We ran harmonic transition-state theory on RPBE//rev-vdW-DF2 on loss of one O atom from adsorbed CO$_2$ to the surface, forming CO* and O*, on Al-terminated CuAl$_2$(001) (θ phase) (remark: the surface itself rearranges; the saddle is mainly another motion than the bond's breaking) and found that its log10 of the forward rate coefficient in s⁻¹ at 200 °C is 8.7, its log10 of the forward rate coefficient in s⁻¹ at 300 °C is 9.4, its log10 of the forward rate coefficient in s⁻¹ at 400 °C is 10.0, its log10 k$_b$ (s⁻¹ per site, unit coverages) at 300 °C is 4.1 and its log10 of the reaction probability per incident gas molecule at 300 °C is -1.3.
When c-[CCCH$_2$CH$_2$CCHCH$_2$CH]* + O* → c-[CCCH$_2$CH$_2$CCCH$_2$CH]* + OH* on Rh(211) is calculated with harmonic transition-state theory on rev-vdW-DF2 (remark: this method missed its lab check on barriers), the log₁₀(k$_1$/s⁻¹), forward step, per site with θ = 1 for each adsorbed reactant, T = 200 °C is 0.4, the log₁₀(k$_1$/s⁻¹), forward step, per site with θ = 1 for each adsorbed reactant, T = 300 °C is 2.6, the log₁₀(k$_1$/s⁻¹), forward step, per site with θ = 1 for each adsorbed reactant, T = 400 °C is 4.2 and the log10 k$_b$ (s⁻¹ per site, unit coverages) at 300 °C is -4.3.
We ran harmonic transition-state theory on rev-vdW-DF2 on the reaction Al(CH3)3Cl* → Al(CH3)3* + Cl* on Al-terminated RuAl(100) (remark: this method missed its lab check on barriers; an adsorbate has partly split) and found that its log10 of the forward rate coefficient in s⁻¹ at 200 °C is 12.1, its log10 of the forward rate coefficient in s⁻¹ at 300 °C is 12.2 and its log10 of the forward rate coefficient in s⁻¹ at 400 °C is 12.3.
When Br–H bond scission in adsorbed HBr on Mo(110) with a Br precoverage of 3.6 × 10^14 cm⁻² (1.12 nm² surface supercell) is calculated with harmonic transition-state theory on optB88-vdW//rev-vdW-DF2 (remark: the same calculation in rev-vdW-DF2 missed its lab check on clean surfaces' barriers; the saddle is mainly another motion than the bond's breaking), the log10 of the forward rate coefficient in s⁻¹ at 200 °C is 12.7, the log10 of the forward rate coefficient in s⁻¹ at 300 °C is 12.7, the log10 of the forward rate coefficient in s⁻¹ at 400 °C is 12.8 and the log10 k$_b$ (s⁻¹ per site, unit coverages) at 300 °C is -6.7.